With r2SCAN+D3(BJ)-ATM, we obtain for the (001) surface of Ca3Ga4Si2 (C2/m) (16.5 Å film) an E_surf of 0.94 J/m2.
With LDA, we obtain for the (101) surface plane of Zr₅Fe₄Rh (P4/mmm, #123) (6.2 Å thick layer) (remark: doubtful: it includes the strain energy of another functional's geometry) an E_surf of 2.87 J/m2.
With GGA-PBEsol, we obtain for the (010) surface plane of Ca₂PF (Pmmn, #59) (10.6 Å thick layer) an E_surf of 0.85 J/m2.
Calculations on the (11-20) surface plane of Rh₃Cu (R-3m, #166) (5.3 Å thick layer) with HSE06 (remark: doubtful: it includes the strain energy of another functional's geometry) yield an E_surf of 2.50 J/m2.
With r2SCAN+D3(BJ), we obtain for the (101) surface plane of Y₅PdIn₄ (P4/mmm, #123) (13.8 Å thick layer) an E_surf of 1.44 J/m2.
With HISS, we obtain for the (110) surface plane of AgMnBr₃ (C2/m, #12) (11.5 Å thick layer) (remark: doubtful: it includes the strain energy of another functional's geometry) an E_surf of 0.13 J/m2.
With BEEF-vdW, we obtain for the (10-10) surface plane of ordered PbSn₂S₁.₅Se₁.₅ (P-3m1, #164) (10.8 Å thick layer) (remark: doubtful: it includes the strain energy of another functional's geometry) an E_surf of 0.31 J/m2.
With GGA-PBEsol, we obtain for the (11-20) surface plane of CoNi (P-6m2, #187) (4.9 Å thick layer) an E_surf of 2.91 J/m2.